DFT results

* Ba2SrCr2O8 (space group P1): r²SCAN+U (remark: has imaginary modes) minimum phonon frequency (negative if imaginary) -24 cm-1, max. phonon frequency 916 cm-1, maximum longitudinal phonon frequency at the Gamma point 906 cm-1
* Ba3Ga2ZrO8 (space group P-3m1): r²SCAN (remark: has imaginary modes) minimum phonon frequency (negative if imaginary) -96 cm-1, max. phonon frequency 822 cm-1, maximum longitudinal phonon frequency at the Gamma point 821 cm-1
* Sc3IrC4 (space group Immm): r²SCAN (remark: has imaginary modes) minimum phonon frequency (negative if imaginary) -73 cm-1, max. phonon frequency 1088 cm-1
* Sb2Se3 (space group P21/m): r²SCAN+rVV10 (remark: has imaginary modes) minimum phonon frequency (negative if imaginary) -51 cm-1, max. phonon frequency 224 cm-1, maximum longitudinal phonon frequency at the Gamma point 223 cm-1